Co3PdNi2 (P3m1, no. 156), (11-20)-oriented surface, film thickness 6.3 Å by r²SCAN => avg. NN distance r_NN 2.380 Å, geometric slab thickness excluding atomic radii 5.615 Å, shortest nearest-neighbor distance 2.295 Å
In2Al5P2As5 (R3m), Si substituting for As (site 1 of 5), 1 in 20 by HSE => ΔE_sub 2.6 eV